{"compound": "silicon (100)-(2×1) with a single hydrogen on each dimer atom", "system": "etch step F2(g) → 2 F (together on a further Si), with the surface's Si-Si and Si-H parted (the first reaction of F2 near the Si-Si dimer bond of (*Si)2(*SiH)SiF), surface unit cell of 1.18 nm²", "method": "HSE06-D3(BJ)//r2SCAN+rVV10", "remark": "not checked against measurements", "E_ads of the reactant prior to reaction (more negative = stronger binding) [eV]": -0.05}